Within r2SCAN0, triclinic C14H10Br4FeS9 in P-1, triclinic (under 2 GPa pressure) is found to have a largest spin moment on one atom of 4.077 μB.

Within evGW0@r2SCAN, triclinic ZnIn3AsTe4 in P1, triclinic (P1 ordered phase, 44% dissimilar pairs) is found to have a computed band gap of 1.43 eV.

trigonal PbSn2Se3 in P-3m1, trigonal was studied in DFT (PBEsol), where its lowest optical phonon at the zone centre (negative if imaginary) equals 41.64 cm⁻¹.

tetragonal CH4N2Se in P4/nmm, tetragonal (under 1 GPa pressure) was studied in GLLB-SC, where its hole mass (harmonic mean over directions) equals 1.856 m_e.

Ga2Se2Te in I41md (+1.5% biaxial strain in the (001) plane) was studied in r2SCAN meta-GGA, where its energy relative to the unstrained cell equals 2.343 meV/atom and its mean in-plane stress, positive in tension equals 0.933 GPa.

tetragonal MnPd2Pt9 in P4/mmm, tetragonal (at the lattice parameters of MnCo2Pt9) was studied in DFT (PBEsol), where its elastic constant C13 equals 265.2 GPa, its elastic constant C33 equals 405.1 GPa, its elastic constant C44 equals 123.7 GPa, its largest spin moment on one atom equals 3.592 μB, its Poisson's ratio (Hill average) equals 0.358 and its longitudinal speed of sound in a polycrystal equals 4.756 km/s.

Within HSE06+D3(BJ), triclinic C6Al2Cl10N2S4 in P-1, triclinic (under 1.5 GPa pressure) is found to have a computed smallest direct gap of 1.499 eV and a hole mass (harmonic mean over directions) of 3.547 m_e.

orthorhombic Hf3Fe in Cmcm, orthorhombic (under biaxial strain of +3% in the (001) plane) was studied in r2SCAN meta-GGA, where its volume equals 19.5 Å³ per atom.

Within DFT-LDA, cubic Ba2AlBiO6 in Fm-3m, cubic (remark: doubtful: it includes the strain energy of another functional's geometry) is found to have a formation energy of -2.57 eV per atom.

Within HSE06 hybrid DFT, tetragonal BaLa2ZnS5 in I4/mcm, tetragonal is found to have a computed smallest direct gap of 2.348 eV.

tetragonal germanium in P43212, tetragonal was studied in DFT (PBEsol), where its electron effective mass equals 0.07 electron masses. Experiment gives Ge (Fd-3m) an electron mass of 0.08 m_e (smallest effective mass).

AgNiI4 in C2 was studied in MACE-MPA-0 (machine-learned potential), where its formation energy equals -0.27 eV per atom.

Within DD-r2SCANH, hexagonal CaHgPH in P63mc, hexagonal is found to have a computed smallest direct gap of 1.467 eV.

hexagonal Nb4CdGaC2 in P-6m2, hexagonal was studied in PET-MAD-S 1.6 (machine-learned potential), where its shear modulus (Hill average) equals 89.27 GPa, its Young's modulus (Hill average) equals 227.8 GPa, its elastic constant C11 equals 283.7 GPa, its elastic constant C12 equals 106.6 GPa, its elastic constant C13 equals 117.2 GPa and its elastic constant C33 equals 277.1 GPa.

Within DFT (PBEsol), trigonal InAlWSe6 in P-31c, trigonal is found to have a formation energy of -0.35 eV per atom.

Li3AgLu4Te8 in P-3m1 was studied in r2SCANh, where its computed smallest direct gap equals 1.714 eV and its median energy of the optical transitions equals 5.116 eV.